Compound	Space group	System	Method	Remark	²⁹Si isotropic hyperfine coupling constant [MHz]	Axial component b of the ²⁹Si hyperfine tensor (A∥ = a + 2b) [MHz]
diamond cubic Si	Fd-3m	Pd on Si's site next to interstitial H, charge 0, spin 1/2, about C1 symmetry, nucleus: Si with 4 Si at 2.35 to 2.36 Å, 3.85 Å from the atom with the most spin	r2SCAN on HSE06 geometries	the isotropic part lacks core polarization	-22.6	-3.76